Calculated properties

GGA-PBEsol gives AgPbAs (space group P4_2/mmc, tetragonal) a lowest optical-branch frequency at the BZ center (negative for an imaginary mode) of -66.61 cm⁻¹. PBE+D4 gives AlBNAs (space group P-6m2, hexagonal) a lowest optical-branch frequency at the BZ center (negative for an imaginary mode) of -123.3 cm⁻¹. GGA-PBE predicts that LaLuAl2O6 (space group R32, rhombohedral) has a lowest optical-branch frequency at the BZ center (negative for an imaginary mode) of -110.1 cm⁻¹. CHGNet 0.3.0 (machine-learned potential) gives NaYAsBr (space group P4/mmm, tetragonal) (under biaxial strain of -1% in the (001) plane) a lowest optical-branch frequency at the BZ center (negative for an imaginary mode) of 47.78 cm⁻¹. PET-OMat-S (machine-learned potential) gives TiTaCo2 (space group P4/mmm, tetragonal) a lowest optical-branch frequency at the BZ center (negative for an imaginary mode) of 110.8 cm⁻¹. GGA-PBEsol predicts that A15 V3Pb (space group Pm-3n) has a lowest optical-branch frequency at the BZ center (negative for an imaginary mode) of 66.33 cm⁻¹. Stillinger-Weber (force field) predicts that Hg4Zn4S7Se (space group P3m1, trigonal) has a lowest optical-branch frequency at the BZ center (negative for an imaginary mode) of 23.10 cm⁻¹. PET-MAD-S 1.6 (machine-learned potential) predicts that ZrTiO4 (space group P-4m2, tetragonal) (pressure: 6 GPa) has a lowest optical-branch frequency at the BZ center (negative for an imaginary mode) of -157.3 cm⁻¹. GGA-PBE gives LiBiO3 (space group R-3) a lowest optical-branch frequency at the BZ center (negative for an imaginary mode) of 82.44 cm⁻¹. PET-MAD-S 1.6+D3(BJ) (machine-learned potential) predicts that KAlF4 (space group I-4m2, tetragonal) has a lowest optical-branch frequency at the BZ center (negative for an imaginary mode) of -57.60 cm⁻¹. GGA-PBE predicts that ZnO (space group F-43m, cubic) (under biaxial strain of -1% in the (111) plane) has a lowest optical-branch frequency at the BZ center (negative for an imaginary mode) of 369.7 cm⁻¹. When unstrained SiO2 (α-quartz, P3121) is measured, the electronic permittivity is 2.4. GGA-PBEsol predicts that α-quartz SiO2 (space group P3_221, trigonal) (uniaxial [0001] strain of +2.25%, laterally clamped) has a lowest optical-branch frequency at the BZ center (negative for an imaginary mode) of 111.7 cm⁻¹ and a mean clamped-ion dielectric constant of 2.452.